We ran PET-OMAD-S (machine-learned potential) on PbSi3C3Sn in Pm and found that its modulus of rigidity (Hill average) is 28.86 GPa, its E_VRH is 78.36 GPa, its ω_max(Γ) of the simulation cell is 831.2 cm⁻¹, its polycrystalline Poisson's ratio ν (Hill average) is 0.358, its isotropic aggregate VP is 4.639 km s⁻¹ and its S-wave velocity of the polycrystalline material is 2.184 km s⁻¹.